DFT results

At the a mean-field microkinetic model on rev-vdW-DF2 (worse than guessing on published processes) level, the thermal ALD cycle RuF₅ / purge / CH₃OH / purge for Ru on Ru(0001) (doses: 10 Pa for 2 s then 100 Pa for 10 s, with 5 s purges) (remark: this model missed its lab check; no growth of Ru, with solid C favoured; that may be false, as this functional puts deposition too far uphill; a gap in growth may be false, as a full layer can jam in the model) shows a net Ru deposition per ALD cycle at 300 °C of 0.00 atoms/nm² and a net Ru deposition per ALD cycle at 400 °C of 0.053 atoms/nm².
At the a mean-field microkinetic model on optB88-vdW//rev-vdW-DF2 (worse than guessing on published processes) level, thermal ALD of RuSi on Ru/Si-terminated CsCl-type RuSi(110) from Ru(EtCp)2, then SiH2Cl2 (doses: 10 Pa for 2 s then 100 Pa for 10 s, with 5 s purges) (remark: this model missed its lab check; growth from the precursor alone may be false; the model has no sink for the precursor's carbon, so any that stays limits growth; some by-products' volatility is assumed; no growth of RuSi, with solid SiC favoured; that may be false, as this functional puts deposition too far uphill; not yet steady) shows a net Ru deposition per ALD cycle at 300 °C of 0.0063 atoms/nm² and a net Si deposition per ALD cycle at 300 °C of 0.0094 atoms/nm².